## LiAg$_2$Ge (Fm-3m)
r2SCAN results
interband ε$_2$ averaged over 800–2500 nm: 20

## ScNi2Sn (P63/mmc)
r2SCAN results
interband ε$_2$ averaged over 800–2500 nm: 18

## CaBe2Ge2-type LaNi$_2$As$_2$
r2SCAN results
interband ε$_2$ averaged over 800–2500 nm: 32

## HfZrPd$_2$Cu$_2$Al$_2$ (P-4m2)
r2SCAN results
interband ε$_2$ averaged over 800–2500 nm: 28

## Ho$_5$Tl$_3$ (P6$_3$/mcm)
r2SCAN results
interband ε$_2$ averaged over 800–2500 nm: 27

## YV$_6$Ge$_6$ (P6/mmm)
r2SCAN results
interband ε$_2$ averaged over 800–2500 nm: 43

## Zr$_3$Nb$_2$Ir$_3$ (P6$_3$/mcm)
r2SCAN results
interband ε$_2$ averaged over 800–2500 nm: 36

## La$_3$Rh$_2$Au$_4$ (C2/m)
r2SCAN results
interband ε$_2$ averaged over 800–2500 nm: 32

## La$_2$YRhPd$_2$Sn$_3$ (Amm2)
r2SCAN results
interband ε$_2$ averaged over 800–2500 nm: 20

## HfGeAs (P4/nmm)
r2SCAN results
interband ε$_2$ averaged over 800–2500 nm: 19

## Sr$_3$In$_2$Sn$_4$ (C2/m)
r2SCAN results
interband ε$_2$ averaged over 800–2500 nm: 19

## Cu$_5$Au$_2$Zn (I4/mmm)
r2SCAN results
interband ε$_2$ averaged over 800–2500 nm: 21

## Zr$_3$IrAu$_2$Zn$_3$ (P-62m)
r2SCAN results
interband ε$_2$ averaged over 800–2500 nm: 34

## Ru$_6$CuP$_4$ (P-6m2)
r2SCAN results
interband ε$_2$ averaged over 800–2500 nm: 42

## Sr$_2$Ga$_3$Al$_5$ (Ibam)
r2SCAN results
interband ε$_2$ averaged over 800–2500 nm: 26

## TaNi$_2$Au (I-4m2)
r2SCAN results
interband ε$_2$ averaged over 800–2500 nm: 21

## Ba$_2$Ga$_5$Ge (Cmcm)
r2SCAN results
interband ε$_2$ averaged over 800–2500 nm: 27

## HfPt$_2$Zn$_2$ (Fddd)
r2SCAN results
interband ε$_2$ averaged over 800–2500 nm: 29

## Ti$_5$CrFe$_4$ (P4/mmm)
r2SCAN results
interband ε$_2$ averaged over 800–2500 nm: 23

## CaIrAl$_4$ (Pmma)
r2SCAN results
interband ε$_2$ averaged over 800–2500 nm: 13

## LuCuSb$_2$ (P4/nmm)
r2SCAN results
interband ε$_2$ averaged over 800–2500 nm: 17

## hexagonal K-Ti-Bi compound KTi3Bi5 (P6/mmm)
r2SCAN+rVV10 results
interband ε$_2$ averaged over 800–2500 nm: 17

## TiNiRhGa (I-4m2)
r2SCAN results
interband ε$_2$ averaged over 800–2500 nm: 30

## Ca$_2$Cu$_5$Au$_5$ (Pmmm)
r2SCAN results
interband ε$_2$ averaged over 800–2500 nm: 23

## Sr$_2$CuZn$_3$Ge$_4$ (P-4m2)
r2SCAN results
interband ε$_2$ averaged over 800–2500 nm: 25

## HfZrPt$_2$Cu$_2$In$_2$ (P-4m2)
r2SCAN results
interband ε$_2$ averaged over 800–2500 nm: 20

## Zr$_4$InGeC$_2$ (P-6m2)
r2SCAN results
interband ε$_2$ averaged over 800–2500 nm: 28

## Pt$_2$CuIn (P4/mmm)
r2SCAN results
interband ε$_2$ averaged over 800–2500 nm: 46

## YMgPt$_4$Si$_2$ (Amm2)
r2SCAN results
interband ε$_2$ averaged over 800–2500 nm: 24

## Nb2Ni3Zn (Fmmm)
r2SCAN results
interband ε$_2$ averaged over 800–2500 nm: 37

## Hf$_6$C$_4$P (Cmcm)
r2SCAN results
interband ε$_2$ averaged over 800–2500 nm: 28

## Zr5Sn3C (P63/mcm)
r2SCAN results
interband ε$_2$ averaged over 800–2500 nm: 24